{"compound": "monoclinic hafnium dioxide", "space_group": "#14", "system": "complex of a substitutional Mg impurity at the Hf site and a substitutional S impurity at the O site, charge -1, spin 1/2, on the O site with 3 Hf at a mean 2.08 Å, about C1 symmetry, nucleus: Hf with 6 O at 2.09 to 2.22 Å and 1 S at 2.47 Å, 2.47 Å from the atom with the most spin", "method": "PBEsol on HSE06 geometries", "remark": "this charge is never the stable one; the isotropic part lacks core polarization", "¹⁷⁷Hf Fermi contact hyperfine interaction [MHz]": -11.2, "dipolar ¹⁷⁷Hf hyperfine coupling constant T (A∥ = a_iso + 2T) [MHz]": -0.44}
{"compound": "HfZrO₄ (HZO)", "space_group": "#7", "system": "complex of a substitutional Al impurity at the Zr site and a substitutional N impurity at the O site, polar orthorhombic phase, Hf and Zr in alternate (001) planes, charge -1, spin 1/2, on the O site with 1 Hf and 2 Zr at a mean 2.11 Å, about C1 symmetry, nucleus: Hf with 6 O at 2.02 to 2.32 Å and 1 N at 2.22 Å, 2.22 Å from the atom with the most spin", "method": "HSE", "remark": "the isotropic part lacks core polarization", "¹⁷⁷Hf Fermi contact hyperfine interaction [MHz]": -20.9, "dipolar ¹⁷⁷Hf hyperfine coupling constant T (A∥ = a_iso + 2T) [MHz]": 0.62}